monoclinic hafnium oxide, H in an interstitial position, spin magnetic moments of 0 and 1 μB in charge states +1 and 0, respectively, metastable in charge state 0 | HISS (remark: one charge is never the lowest (negative U); the host also self-traps holes; such values missed their lab check) | 0 K emission peak width (FWHM) for capture of a VBM hole by the 0 charge state 0.56 eV